Simulation summary

AlN(10-10), with one NH2 on each top Al and one H on each top N, after replacing 6.5 NH2 per nm² by Cl, 0.93 nm² surface cell by RPBE//r2SCAN+rVV10 -> shift of the vacuum level from the unmodified surface (against the potential deep in the slab) 2.37 eV
hydroxylated anatase TiO2 (001) slab, 4.7 terminal OH per nm², 1.6 OH per nm² replaced by Br, 1.28 nm² surface cell by r2SCAN+rVV10 (remark: a rebuilt layer, which a real surface needn't reach) -> shift of the vacuum level from the unmodified surface (against the potential deep in the slab) 0.23 eV
initially pristine α-Al2O3(0001) with HCl adsorbed at 0.7 nm⁻², 1.37 nm² surface cell by rev-vdW-DF2//r2SCAN+rVV10 -> shift of the vacuum level from the unmodified surface (against the potential deep in the slab) 0.63 eV
Si0.5Ge0.5(100)-(2×1), with one H on each dimer atom, after replacing 0.8 H per nm² by Br, 1.23 nm² cell by RPBE//r2SCAN+rVV10 (remark: one random arrangement of the alloy; r2SCAN+rVV10 missed its lab check on level shifts) -> shift of the vacuum level from the unmodified surface (against the potential deep in the slab) 0.17 eV
a-HfO2 (initially 6.7 OH/nm²) with 0.8 OH/nm² replaced by F, 1.20 nm² surface cell by HSE06//r2SCAN+rVV10 (remark: one patch of a glass that a learned potential made) -> shift of the vacuum level from the unmodified surface (against the potential deep in the slab) 0.30 eV
initially bare bixbyite-type Y2O3(111) after O → 2 Cl exchange at 0.5 O sites per nm², 1.94 nm² surface cell by RPBE//r2SCAN+rVV10 -> shift of the vacuum level from the unmodified surface (against the potential deep in the slab) 0.33 eV
hydroxylated wurtzite ZnO(0001) with 5.6 bridging OH per nm², after adsorbing 0.9 HF per nm², 1.08 nm² surface cell by rev-vdW-DF2//r2SCAN+rVV10 (remark: a rebuilt layer, which a real surface needn't reach; the polar slab has an unscreened field) -> shift of the vacuum level from the unmodified surface (against the potential deep in the slab) 0.93 eV
Si(111):H with one H on every top-layer Si atom, after uptake of 3.5 HF per nm², 1.15 nm² surface cell by HSE06//r2SCAN+rVV10 (remark: a rebuilt layer, which a real surface needn't reach; r2SCAN+rVV10 missed its lab check on level shifts) -> shift of the vacuum level from the unmodified surface (against the potential deep in the slab) 0.53 eV
HBr-adsorbed bixbyite In2O3(111) (0.6 HBr/nm², initially bare), 1.78 nm² surface cell by HSE06//r2SCAN+rVV10 -> shift of the vacuum level from the unmodified surface (against the potential deep in the slab) -0.01 eV
initially bare InP(110), after adsorbing 2.0 HF per nm², 1.47 nm² cell by r2SCAN+rVV10 (remark: a rebuilt layer, which a real surface needn't reach; this method missed its lab check on level shifts) -> shift of the vacuum level from the unmodified surface (against the potential deep in the slab) -0.17 eV
initially clean MgO(100) with 8.5 nm⁻² of O replaced, each by 2 F, 1.41 nm² surface cell by HSE06//r2SCAN+rVV10 (remark: a rebuilt layer, which a real surface needn't reach) -> shift of the vacuum level from the unmodified surface (against the potential deep in the slab) 1.76 eV
(0001) face of beta-Si3N4 bearing, per square nanometer, 6.0 F and 6.0 NH, then modified by adsorption of 5.3 HF per square nanometer, 1.50 nm² surface cell by RPBE//r2SCAN+rVV10 (remark: a rebuilt layer, which a real surface needn't reach) -> shift of the vacuum level from the unmodified surface (against the potential deep in the slab) -0.21 eV
originally adsorbate-free Ge(100) with buckled dimer rows in p(2×2) order, with 1.6 F nm⁻² added by adsorption, 1.28 nm² surface cell by rev-vdW-DF2//r2SCAN+rVV10 (remark: r2SCAN+rVV10 missed its lab check on level shifts) -> shift of the vacuum level from the unmodified surface (against the potential deep in the slab) 0.57 eV
initially bare amorphous InGaZnO4 slab with 1.7 O/nm² removed and 2 Cl added in place of each, 1.16 nm² surface cell by HSE06//r2SCAN+rVV10 (remark: one patch of a glass that a learned potential made) -> shift of the vacuum level from the unmodified surface (against the potential deep in the slab) 0.49 eV
reconstructed clean β-Ga2O3(010) surface after replacement of 5.1 O atoms per nm² with 2 Cl each, 1.37 nm² surface cell by rev-vdW-DF2//r2SCAN+rVV10 (remark: a rebuilt layer, which a real surface needn't reach) -> shift of the vacuum level from the unmodified surface (against the potential deep in the slab) 0.15 eV
4H-SiC(0001), with one H on each top Si atom, after adsorbing 2.0 O per nm², 0.98 nm² surface cell by HSE06//r2SCAN+rVV10 (remark: a rebuilt layer, which a real surface needn't reach; on the hexagonally stacked one of this polytype's two terraces; r2SCAN+rVV10 missed its lab check on level shifts) -> shift of the vacuum level from the unmodified surface (against the potential deep in the slab) -0.26 eV
initially bare monoclinic ZrO2(-111), after replacing 0.8 O per nm² by 2 F each, 1.33 nm² cell by HSE06//r2SCAN+rVV10 -> shift of the vacuum level from the unmodified surface (against the potential deep in the slab) 0.07 eV
GaN(10-10) (initially clean) + 6.1 HCl(ads) per nm², 0.99 nm² surface cell by RPBE//r2SCAN+rVV10 -> shift of the vacuum level from the unmodified surface (against the potential deep in the slab) 1.69 eV